At the PET-MAD-S 1.6 (machine-learned potential) level, intermetallic LaCdPb (space group P63mc, hexagonal) shows a lowest optical phonon at the zone centre (negative if imaginary) of 33.56 cm⁻¹.
At the HSE06 level, Hf2MnIr2NiAl2 (space group P-4m2, tetragonal) (remark: without LO-TO splitting) shows a highest zone-center phonon of 333 cm⁻¹.
According to PBEsol, intermetallic Zr2Ir2GaAl (space group P-6m2, hexagonal) (remark: doubtful: it relaxed to a cell whose proportions differ from the given one's by over 8%) has a density of states within about 0.2 eV of the Fermi level of 0.628 states/eV per atom.
According to rMS-RPBEl, Sr2TeSe2 (space group I4/mmm) (at 4 GPa) has a calculated smallest direct gap of 1.868 eV.
At the RS-DDH level, Ga2Si2O7 (space group C2/m) shows a calculated smallest direct gap of 6.803 eV.
According to PBEsol, Pb2STe (space group Cm, monoclinic) has a volume of 29.1 Å³ per atom.
According to MACE-MPA-0 (machine-learned potential), intermetallic HfCuGa (space group P-62m, hexagonal) (remark: without LO-TO splitting) has a highest zone-center phonon of 211 cm⁻¹.
At the PET-OMat-S (machine-learned potential) level, intermetallic FeZn2Al6 (space group P-62m, hexagonal) (-0.5% biaxial strain parallel to (0001)) shows a volume of 15.1 Å³ per atom.
According to WC, intermetallic MnAu2Ga (space group Pmmm, orthorhombic) has a magnetic moment of 0.00 μB per atom.
At the PBEsol level, Hf4Pt4TlInSb2 (space group I-4, tetragonal) (remark: doubtful) shows an electron effective mass of 0.73 electron masses.
According to HSE06, intermetallic TaMnPd6 (space group P4/mmm, tetragonal) has a calculated band gap of 0.00 eV.
According to r2SCAN, the ruthenium antimonide RuSb (space group Pnma, orthorhombic) (+2.4% biaxial strain parallel to (010)) has a longest distance from Sb to its first shell of neighbours of 2.745 Å and a strain normal to the (010) plane of -4.240 %.
According to HSE06, Ag2SiTe3 (space group Imm2, orthorhombic) (under uniaxial strain of -1.5% in the [100] direction) has a calculated band gap of 0.00 eV.
According to PET-OMat-S (machine-learned potential), the lutetium ruthenium gallium carbide LuRu2GaC (space group Cmcm, orthorhombic) has a formation energy of -0.40 eV per atom.
At the PET-OMat-S (machine-learned potential) level, intermetallic TiFe4Zn (space group F-43m, cubic) (+1.6% biaxial strain parallel to (110)) shows an energy relative to the unstrained cell of 5.745 meV/atom and a mean in-plane stress, positive in tension of 4.511 GPa.
At the SCAN+rVV10 level, intermetallic Co3Cu (space group P63/mmc, hexagonal) shows a magnetic moment of 1.40 μB per atom.